DFT results

Within r²SCAN-D4//ωB97X-D3(BJ), gaseous TeMe(NEt2) (name: (diethylamido)(methyl)tellurium) (remark: not checked against measurements; the ion is at best metastable) is found to have an IE_ad of 6.73 eV.
Within B2GP-PLYP-D3(BJ)//ωB97X-D3(BJ), gaseous Cr(CO)4(OH2) (name: aquatetracarbonylchromium) (remark: not checked against measurements; the double hybrid and the other functionals disagree; a ground state's spin is unsure; spin-contaminated; this method's vertical and adiabatic electronic energies are in an impossible order, so at least one is poor) is found to have an IE_ad of 8.43 eV.
Within PBE0-D3(BJ)//ωB97X-D3(BJ), gaseous [ZnBr2]2 (name: zinc dibromide dimer) (remark: not checked against measurements; this method's vertical and adiabatic electronic energies are in an impossible order, so at least one is poor) is found to have an IE_ad of 10.02 eV.
gaseous TeH(NHtBu) (name: (tert-butylamido)hydridotellurium) was studied in B2GP-PLYP-D3(BJ)//ωB97X-D3(BJ) (remark: not checked against measurements; the ion is at best metastable), where its IE_ad equals 7.43 eV.